{"formula": "Al2O3 in non-crystalline form", "case": "one Ne atom, most favorable site in one cell, center to nearest glass atom 2.34 Å before insertion, shortest contact after insertion 2.38 Å for Ne–Al", "xc": "PBE0-D3(BJ) on r2SCAN+rVV10 geometries", "remark": "not checked against measurements; a learned potential made the glass", "solution energy (from the free gas, negative if bound) [eV]": 0.54}
{"formula": "rhodium aluminide (RhAl)", "sg": "Pm-3m, no. 221", "case": "bound Cl–vacancy pair, with the vacancy on the Rh site,, Cl adjacent to 8 Al and 5 Rh, including the cost of creating the vacancy, HCl as Cl source with H2 as by-product, elemental reservoir for the removed Rh", "xc": "RPBE on rescaled r2SCAN geometries", "remark": "not checked against measurements", "solution energy (without zero-point energy) [eV]": 5.52, "solution energy (with zero-point energy from r2SCAN) [eV]": 5.50}
{"formula": "excess K atom in non-crystalline La2Si2O7", "case": "+1 charge state, Fermi level at the middle of the gap, averaged over supercells using the most stable site in each", "xc": "r2SCAN+rVV10 on r2SCAN geometries", "remark": "not checked against measurements; a learned potential made the glass", "solution energy (against bulk K) [eV]": -1.98, "solution energy (against a free K atom) [eV]": -2.90}
{"formula": "glassy phosphosilicate network of composition Si32P4O74 with 0.125 P atoms per Si", "case": "one NO molecule, site of lowest insertion energy in one supercell, nearest atom of the unperturbed glass 3.12 Å from its center, tightest contact O–O 3.08 Å", "xc": "rev-vdW-DF2 on r2SCAN+rVV10 geometries", "remark": "not checked against measurements; the glass is a bond-switching model; the search can miss sites where the gas takes an electron or reacts", "solution energy (from the free gas, negative if bound) [eV]": -0.37}
{"formula": "SiO2 in non-crystalline form", "case": "one Ne atom, most favorable site in one cell, center to nearest glass atom 3.07 Å before insertion, shortest contact after insertion 3.09 Å for Ne–O", "xc": "r2SCAN+rVV10", "remark": "not checked against measurements; a learned potential made the glass", "solution energy (from the free gas, negative if bound) [eV]": -0.16, "zero-point correction to the solution energy [eV]": 0.01}
{"formula": "nickel monoaluminide (NiAl)", "sg": "Pm-3m, no. 221", "case": "bound B–vacancy pair, with the vacancy on the Ni site,, B adjacent to 8 Al and 6 Ni, including the cost of creating the vacancy, B2H6 as B source with H2 as by-product, elemental reservoir for the removed Ni", "xc": "RPBE on rescaled r2SCAN geometries", "remark": "not checked against measurements", "solution energy (without zero-point energy) [eV]": 2.79, "solution energy (with zero-point energy from r2SCAN) [eV]": 2.41}
{"formula": "TiN", "sg": "Fm-3m", "case": "interstitial Cl, most stable site, Cl taken from HCl with release of H2", "xc": "r2SCAN+rVV10 on rescaled r2SCAN geometries", "remark": "not checked against measurements; the small cell strains the interstitial, raising its energy", "solution energy (without zero-point energy) [eV]": 9.36, "solution energy (with zero-point energy from r2SCAN) [eV]": 9.37}
{"formula": "amorphous SiO2 with one OH group to six Si (modelled as Si36O75H6)", "case": "one H2O molecule, at one cell's lowest site, centred 2.35 Å from the nearest atom of the undisturbed glass, closest contact O to H 1.59 Å", "xc": "r2SCAN+rVV10", "remark": "not checked against measurements; the glass is a bond-switching model", "solution energy (from the free gas, negative if bound) [eV]": -0.80, "zero-point correction to the solution energy [eV]": 0.11}
{"formula": "amorphous Ga2O3", "case": "one He atom, at one cell's lowest site, centred 2.51 Å from the nearest atom of the undisturbed glass, closest contact He to O 2.54 Å", "xc": "r2SCAN+rVV10", "remark": "not checked against measurements; a learned potential made the glass", "solution energy (from the free gas, negative if bound) [eV]": 0.08, "zero-point correction to the solution energy [eV]": 0.05}
{"formula": "pentatitanium trisilicide (Ti5Si3)", "sg": "P63/mcm, no. 193", "case": "Zn substituting for Si", "xc": "r2SCAN meta-GGA", "remark": "not checked against measurements", "solution energy (against bulk Zn and bulk Si) [eV]": 1.83}
{"formula": "single Rh atom inserted into an amorphous SiCN:H network with 39 at.% H", "case": "+3 charge state, Fermi level at the middle of the gap, averaged over supercells using the most stable site in each", "xc": "r2SCAN+rVV10 on r2SCAN geometries", "remark": "not checked against measurements; the glass is a bond-switching model", "solution energy (against bulk Rh) [eV]": 7.08, "solution energy (against a free Rh atom) [eV]": 1.29}
{"formula": "hydrogenated amorphous silicon carbonitride (SiCN:H) with 39% H (modelled as Si36N22C28H54)", "case": "one NO molecule, at one cell's lowest site, centred 2.8 Å from the nearest atom of the undisturbed glass, closest contact N to H 2.51 Å", "xc": "r2SCAN on r2SCAN+rVV10 geometries", "remark": "not checked against measurements; the glass is a bond-switching model; the search can miss sites where the gas takes an electron or reacts", "solution energy (from the free gas, negative if bound) [eV]": -0.14}